Compound & Symmetry & Case & Method & Remark & Result \\
\hline
NbIr4Al5 & P4/mmm & - & OFR2 & - & electronic density of states near the Fermi level (within about 0.4 eV) 0.286 states/eV per atom \\
tetragonal YTiIr2Al & I-4m2 & - & rVV10+SOC & - & electronic density of states near the Fermi level (within about 0.4 eV) 0.729 states/eV per atom \\
cubic PuZn2 & Fd-3m & - & DFT-PBEsol & - & electronic density of states near the Fermi level (within about 0.4 eV) 1.803 states/eV per atom; spin polarisation near the Fermi level 67.92 %; maximum local spin moment 5.011 μ_B \\
Ca2MgPt4Al3 & P-4m2 & Ag substituting for Mg, 1 in 4 & DFT-HSE06 & - & electronic density of states near the Fermi level (within about 0.4 eV) 0.315 states/eV per atom \\
monoclinic La8P4S3 & C2/m & neutral S vacancy defect (Vac(S)) (site 1 of 2), supercell of 30 atoms & mBEEF & - & electronic density of states near the Fermi level (within about 0.4 eV) 0.634 states/eV per atom \\
hexagonal Hf2NbB6 & P6/mmm & - & BLYP & - & electronic density of states near the Fermi level (within about 0.4 eV) 0.246 states/eV per atom \\
Ru15Rh & Amm2 & neutral Ru vacancy (site 1 of 11), 48-atom cell & DFT-r2SCAN & - & electronic density of states near the Fermi level (within about 0.4 eV) 0.836 states/eV per atom \\
bcc Au & - & - & DFT (LDA) & - & electronic density of states near the Fermi level (within about 0.4 eV) 0.279 states/eV per atom \\
monoclinic Co2Hf3Si4 & C2/m & - & DFT-PBEsol & - & electronic density of states near the Fermi level (within about 0.4 eV) 0.565 states/eV per atom \\
triclinic Sc5SiTe5 & P-1 & - & AM05 & - & electronic density of states near the Fermi level (within about 0.4 eV) 0.316 states/eV per atom \\
tetragonal LaN2 & I4/mmm & C substitutional on N (C(N)), dopant: C, 6.25% & PBEsol+D3(BJ) & - & electronic density of states near the Fermi level (within about 0.4 eV) 0.560 states/eV per atom \\
tetragonal ordered TiPdAuIn0.5Al0.5 & P-4m2 & neutral In-on-Pd antisite (In(Pd)), supercell of 32 atoms & BEEF-vdW & - & electronic density of states near the Fermi level (within about 0.4 eV) 0.609 states/eV per atom \\
rhombohedral TiRu4NiAl2 & R-3m & neutral Al vacancy defect (Vac(Al)), supercell of 32 atoms & DFT-r2SCAN & - & electronic density of states near the Fermi level (within about 0.4 eV) 0.818 states/eV per atom \\
monoclinic Cu3Si & C2/m & - & HSE12s & - & electronic density of states near the Fermi level (within about 0.4 eV) 0.252 states/eV per atom \\
Ta2CSi & P63/mmc & neutral Ta interstitial, 32-atom cell & DFT-PBEsol & - & electronic density of states near the Fermi level (within about 0.4 eV) 0.367 states/eV per atom \\
monoclinic YPd4Zn8 & C2/m & neutral Pd vacancy defect (Vac(Pd)) (site 2 of 2), supercell of 26 atoms & DFT (LDA) & - & electronic density of states near the Fermi level (within about 0.4 eV) 0.473 states/eV per atom \\
tetragonal ZrCoNiZn & I-4m2 & - & BEEF-vdW & doubtful: the cells may differ in a second way, such as a distortion that only some of them made, so their differences needn't come from the stated change & electronic density of states near the Fermi level (within about 0.4 eV) 0.728 states/eV per atom \\
L10 CoPt & P4/mmm & Ca substitutional on Pt (Ca(Pt)), substitution level 1/16 & DFT-r2SCAN & - & electronic density of states near the Fermi level (within about 0.4 eV) 0.825 states/eV per atom; spin polarisation near the Fermi level -64.98 %; cell spin magnetic moment 36.91 μ_B; maximum local spin moment 2.091 μ_B \\
full-Heusler VRu2Ga & - & Mn substitutional on Ru (Mn(Ru)), substitution level 1/16 & DFT-r2SCAN & - & electronic density of states near the Fermi level (within about 0.4 eV) 0.242 states/eV per atom \\
rhombohedral Rh2ZnSn4 & R-3m & neutral Sn-on-Zn antisite (Sn(Zn)), supercell of 28 atoms & DFT-HSE06 & - & electronic density of states near the Fermi level (within about 0.4 eV) 0.335 states/eV per atom \\
monoclinic Au2Zn2Al & P2/c & - & DFT-PBEsol & - & electronic density of states near the Fermi level (within about 0.4 eV) 0.280 states/eV per atom \\
MgLaRh4 & F-43m & neutral Rh-on-La antisite, 24-atom cell & DFT-r2SCAN & - & electronic density of states near the Fermi level (within about 0.4 eV) 0.911 states/eV per atom \\
Sc3FeC3 & Cmcm & - & GAM & - & electronic density of states near the Fermi level (within about 0.4 eV) 0.571 states/eV per atom; spin polarisation near the Fermi level 3.25 %; maximum local spin moment 1.060 μ_B \\
hexagonal CoNi3 & P-6m2 & neutral Ni vacancy defect (Vac(Ni)) (next to 12 Ni), supercell of 36 atoms & r2SCAN+rVV10 & - & electronic density of states near the Fermi level (within about 0.4 eV) 1.141 states/eV per atom; spin polarisation near the Fermi level -73.07 %; cell spin magnetic moment 34.79 μ_B; maximum local spin moment 1.970 μ_B \\
hexagonal CaLaPt4In2 & P-6m2 & Ag substitutional on Pt (Ag(Pt)) (next to 3 Ca, 3 In, 1 La and 4 Pt), substitution level 1/16 & HSE12s & - & electronic density of states near the Fermi level (within about 0.4 eV) 0.377 states/eV per atom \\
Mn5Si3-type Zr5Si3 & - & In substitutional on Zr (In(Zr)) (15-fold site), substitution level 1/20 & DFT-HSE06 & - & electronic density of states near the Fermi level (within about 0.4 eV) 0.403 states/eV per atom \\
tetragonal YbRu2P2 & I4/mmm & - & DFT-PBEsol & doubtful: the average over energy may be far from the value at the Fermi level itself, and can even change the other way & electronic density of states near the Fermi level (within about 0.4 eV) 1.969 states/eV per atom \\
rhombohedral Zn3Ga5 & R-3m & neutral Ga vacancy defect (Vac(Ga)) (next to 6 Ga), supercell of 32 atoms & HISS & - & electronic density of states near the Fermi level (within about 0.4 eV) 0.290 states/eV per atom \\
MgPt6Bi & P4/mmm & neutral Pt vacancy (next to 4 Mg and 8 Pt), 32-atom cell & r2SCAN+SOC & - & electronic density of states near the Fermi level (within about 0.4 eV) 0.491 states/eV per atom \\
rhombohedral Y5C & R-3m & N substitutional on C (N(C)), substitution level 1/4 & GAM & - & electronic density of states near the Fermi level (within about 0.4 eV) 1.241 states/eV per atom \\
ZrTiZnGa & F222 & - & AM05 & - & electronic density of states near the Fermi level (within about 0.4 eV) 0.754 states/eV per atom \\
MnFeIr2Co2Ga2 & P-4m2 & Cr substituting for Fe, 1 in 4 & DFT-r2SCAN & - & electronic density of states near the Fermi level (within about 0.4 eV) 0.487 states/eV per atom; spin polarisation near the Fermi level 17.35 %; cell spin magnetic moment 35.82 μ_B; maximum local spin moment 3.451 μ_B \\